| formula | symmetry | case | method | ΔHf [eV/atom] |
|---|---|---|---|---|
| trigonal GaInCu₂O₄ | P3̄m1 | - | rSCAN | -1.37 |
| monoclinic AlGa₂Sb₃ | Cm | Cm site ordering | PET-MAD-S 1.6+D3(BJ) (machine-learned potential) | -0.21 |